Computed values

Within DFT (PBEsol), β-V2N [P-31m] (+1% strain along the [11-20] axis, no transverse cell relaxation) is found to have an average distance from each atom to its closest neighbor of 1.982 Å, a shortest N–neighbor distance in the first coordination shell of 1.981 Å and a maximum distance from N to its first-shell neighbors of 1.989 Å.
Within HSE06@PBE, Pb8S7Se [Fmm2] is found to have a calculated electronic band gap of 1.5 eV.